Calculated properties

## the aqueous cleavage of the Ga-O bond of [Ga(OH)3-OSi(OH)3]⁻ (a cluster model of a silicate of Ga) by H3PO4, 3 further explicit waters, etchant at 1 mol/L, a path on which the metal first binds the new group
ωB97M-V/SMD//B3LYP-D4 results
remark: this method missed its lab check; includes the metal's uptake of water; the metal may hold too few waters; forms with a further bridge, which can be much lower, were left out
electronic energy of the first intermediate relative to the separated reactants (with the bond whole and a new group other than water on the metal): -123.5 kJ/mol
electronic energy of the product complex relative to the separated reactants: -113.5 kJ/mol

## Si–O bond cleavage in Si(OSiH3)2(OH)-OSiH3 (SiO2 cluster model) by HF with H3PO4 in aqueous solution, associative reaction path, 1 M etchant as a preformed complex, 3 added explicit waters
ωB97M-V/SMD//B3LYP-D4 results
remark: this method missed its lab check
electronic energy of the first intermediate relative to the separated reactants (adduct): -28.4 kJ/mol